DFT results

Within r2SCAN meta-GGA, monoclinic Y$_2$Cr$_4$Ge$_3$C$_3$ in No. 15 is found to have an electrons per atom (filled shells, C 2p) of 3.3 and a band centre from the Fermi level (filled shells, C 2p) of -3.80 eV.

Within r2SCAN shifted to the HSE06 gap, monoclinic BaFe$_2$S$_3$ in No. 6 is found to have a theoretical onset above band gap of 0.04 eV, an onset of direct absorption at 10 per μm of 2.19 eV, a direct absorption at 589 nm of 0.00 per μm and an efficiency of an ideal solar cell 0.5 μm thick by direct absorption of 19.2 %.

Within HSE06 hybrid DFT, Ba2HgTe2F2 in P-4m2 is found to have a theoretical band gap of 1.92 eV.

Within r2SCAN+rVV10, rhombohedral RbTcCl$_6$ in No. 166 is found to have a magnetic moment of 0.25 μB/atom.

trigonal Gd$_6$RuSi$_2$S$_{14}$ in No. 143 was studied in r2SCAN meta-GGA, where its energy above hull equals 0.0 meV/atom, its cohesive energy equals 5.34 eV/atom and its density equals 5.33 g/cm³.

Within r2SCAN+rVV10, triclinic C$_{24}$H$_{16}$Cl$_4$Hg$_2$N$_6$ in No. 2 is found to have an electron mass (at 10° from a) of 1.9 m_e and an electron mass (at 19° from [110]) of 11 m_e.

orthorhombic Pt$_5$Zn$_2$Sn in No. 55 was studied in r2SCAN meta-GGA, where its interband ε2 (0.5 eV) equals 33, its interband ε2 (0.75 eV) equals 41, its interband ε2 (1 eV) equals 54, its interband ε2 (1.25 eV) equals 56, its interband ε2 (1.5 eV) equals 59 and its interband ε2 (2 eV) equals 29.

Within r2SCAN meta-GGA, orthorhombic Au$_3$Zn$_5$ in No. 65 is found to have a plasma frequency of 8.47 eV, a rms Fermi velocity of 13.4 ×10⁵ m/s, a resistivity times mean free path of 9.48 ×10⁻¹⁶ Ω m², a lowest plasma frequency of 8.08 eV, a highest plasma frequency of 8.75 eV and a resistivity times mean free path along best axis of 8.94 ×10⁻¹⁶ Ω m².

rhombohedral ScHf$_3$Zr$_4$N$_8$ in No. 166 was studied in r2SCAN meta-GGA, where its field gradient Vzz (Sc) equals 0.26 ×10²¹ V/m², its field gradient's asymmetry (Sc) equals 0.00, its quadrupole coupling size (Sc) equals 1.39 MHz, its highest NQR line (Sc) equals 0.298 MHz, its field gradient Vzz (Hf) equals 2.09 ×10²¹ V/m² and its field gradient's asymmetry (Hf) equals 0.46.

monoclinic Sr$_2$Ni(BO$_3$)$_2$ in No. 12 was studied in HSE06 hybrid DFT, where its theoretical band gap equals 5.43 eV.

rhombohedral SrY$_2$Al$_9$ in No. 166 was studied in r2SCAN meta-GGA, where its mean Bader charge (Sr) equals 1.25 e, its mean Bader charge (Y) equals 1.40 e and its mean Bader charge (Al) equals -0.45 e.

Within r2SCAN meta-GGA, orthorhombic La$_2$(CN$_2$)NBr in No. 65 is found to have an electron density of states mass of 0.92 m_e, an effective density of conduction states at 300 K of 2.2e+19 per cm³, a distance to the next conduction band of 0.72 eV, a hole mass of 1.5 m_e, a hole density of states mass of 1.8 m_e and an effective density of valence states at 300 K of 5.9e+19 per cm³.

Cu10MgO2(PO4)6 in P-1 was studied in r2SCAN shifted to the HSE06 gap, where its onset of direct absorption at 1 per μm equals 3.70 eV, its theoretical onset above band gap equals 0.02 eV, its onset of direct absorption at 10 per μm equals 3.88 eV, its direct absorption at 589 nm equals 0.00 per μm and its efficiency of an ideal solar cell 0.5 μm thick by direct absorption equals 0.6 %.

monoclinic Mg$_4$Cu$_2$Ga$_3$ in No. 12 was studied in r2SCAN meta-GGA, where its permittivity at 633 nm (ε1) equals -10 and its permittivity at 633 nm (ε2) equals 24.

monoclinic TaW$_5$ in No. 12 was studied in r2SCAN meta-GGA, where its colour CIELAB (L*) equals 79, its colour CIELAB (a*) equals 2, its colour CIELAB (b*) equals 2 and its colour CIELAB (C*) equals 3.

Within r2SCAN meta-GGA, orthorhombic Hf$_7$AuC$_5$ in No. 63 is found to have a formation energy of -0.97 eV/atom.